First-principles data

[DFT (r2SCAN)] Al2Zr5C3 (R-3m) (remark: metallic, and in good metals electrons carry most of the heat): κe (Wiedemann–Franz, 300 K) = 25 W m-1 K-1, K/G = 1.33, longitudinal wave velocity = 7.20 km s⁻¹, transverse acoustic velocity = 4.41 km s⁻¹, average sound velocity = 4.87 km s⁻¹, θD = 569 K, κL,min = 1.4 W m-1 K-1
[DFT (r2SCAN)] RuSr2SbO6 (P21/c): density-of-states mass of conduction electrons = 4.5 mₑ, effective DOS Nc (T = 300 K) = 2.4e+20 per cm³, energy of the next same-spin conduction band above the lowest conduction band = 0.05 eV, effective mass of a hole (m*h) = 12 mₑ, valence-band density-of-states effective mass = 14 mₑ, VB effective density of states at room temperature = 1.2e+21 per cm³
[DFT (r2SCAN)] Ru2PuSiC (Cmcm): magnitude of the Pu spin magnetic moment with spin-orbit coupling = 4.24 Bohr magnetons
[r²SCAN+U] Cr2CoLi2O6 (C2/m): average volume per atom = 9.2 Å³ per atom
[r²SCAN+SOC] Rb2TiF8 (C2/m): spin splitting of the valence band = 0.00 meV, spin-splitting parameter α of the valence band = 0.00 eV Å, conduction band spin-splitting energy = 0.00 meV, conduction band spin splitting parameter αc = 0.00 eV Å
[r²SCAN shifted to the HSE06 gap] LiK3P2O7 (C2221): n(0) = 1.54, ε∞ = 2.37, refractive index at 589 nm = 1.55, static electronic birefringence = 0.006, birefringence at 589 nm = 0.007, constringence = 82
[DFT (r2SCAN)] Ir2WV (Cmmm): real permittivity ε′ at 633 nm = 11, imaginary dielectric function ε2(633 nm) = 29
[DFT (r2SCAN)] Mg6NiCu5 (Immm): minimum magnesium–nickel bond distance d_min = 2.65 Å, minimum magnesium–copper bond distance d_min = 2.67 Å
[r²SCAN+rVV10] Tl6ReCl12 (R-3): total DOS at the Fermi energy calculated with SOC = 0.43 per eV per atom
[r²SCAN+rVV10] Rb3BrClF (P21/m): energy above the hull (EAH) = 27 meV/atom, cohesion energy = 3.40 eV/atom, theoretical density = 3.35 g cm⁻³
[DFT (r2SCAN)] Rh12VTi3 (P4/mmm): plasma energy ħω_p = 5.54 eV, RMS Fermi velocity = 4.92 ×10⁵ m/s, figure of merit ρ0λ = 8.47 ×10⁻¹⁶ Ω m², smallest intraband plasma frequency = 5.11 eV, ωp,max = 5.75 eV, resistivity × MFP along the best axis = 7.89 ×10⁻¹⁶ Ω m²
[DFT (r2SCAN)] NiAsSe (P213): reflectivity for light of wavelength 450 nm = 53 %, reflectivity for light of wavelength 550 nm = 47 %, reflectivity for light of wavelength 633 nm = 46 %, reflectivity for light of wavelength 650 nm = 46 %
[DFT (r2SCAN)] InPd2Sr8 (C2/m): plasma energy ħω_p = 2.11 eV, RMS Fermi velocity = 2.87 ×10⁵ m/s, figure of merit ρ0λ = 34.6 ×10⁻¹⁶ Ω m², smallest intraband plasma frequency = 1.94 eV, ωp,max = 2.28 eV, resistivity × MFP along the best axis = 30.1 ×10⁻¹⁶ Ω m²
[DFT (r2SCAN)] AlLiNaF5 (C2/c): energy above the hull (EAH) = 10 meV/atom, cohesion energy = 4.84 eV/atom, theoretical density = 2.78 g cm⁻³
[DFT (r2SCAN)] Sn2Fe2Y2C (C2/m): total DOS at the Fermi energy calculated with SOC = 0.33 per eV per atom
[DFT (r2SCAN)] In3AuAgPdY3 (P-6) (remark: metallic, and in good metals electrons carry most of the heat): K/G = 2.17, longitudinal wave velocity = 4.12 km s⁻¹, transverse acoustic velocity = 2.20 km s⁻¹, average sound velocity = 2.46 km s⁻¹, θD = 260 K, κL,min = 0.60 W m-1 K-1
[r²SCAN+U] VCrGdO6 (Cc): magnetic moment at the Gd site = 6.86 Bohr magnetons, magnetic moment at the Cr site = 1.62 Bohr magnetons, magnetic moment at the V site = 0.08 Bohr magnetons
[DFT (r2SCAN)] GaZr4C2P (P-6m2): DOS-weighted average of E − EF over occupied C 2p states = -2.95 eV, P 3p electron count per atom (filled states) = 3.8, DOS-weighted average of E − EF over occupied P 3p states = -2.93 eV
[DFT (r2SCAN)] Ga2Ru4FeMg (P4/mmm): formation energy = -0.18 eV/atom
[DFT (r2SCAN)] Pt3Zn3Ga (R-3m): CIE L* = 82, CIE 1976 a* coordinate = 4, CIE b* = 14, CIELAB chroma = 15
[DFT (r2SCAN)] LaMg9Ni3 (C2/m): interband ε2 at 3 eV = 10, interband ε2 at 5 eV = 3.5
[DFT (r2SCAN)] Al8RhCo2 (Immm): rigidity modulus = 75.1 GPa, Young's modulus E = 192 GPa, Poisson ratio (ν) = 0.28, theoretical density = 4.78 g cm⁻³, bulk modulus = 142 GPa, universal anisotropy index A^U = 0.85
[DFT (r2SCAN)] Al3CuIrRhHf3 (P-6): abs. cross section per particle volume (small sphere in water, 400–700 nm) = 13 μm²/μm³, abs. cross section per particle volume (small sphere in water, 700–1350 nm) = 3.5 μm²/μm³
[DFT (r2SCAN)] Y2Co3NiGe4 (P-4m2): bulk elastic modulus = 136 GPa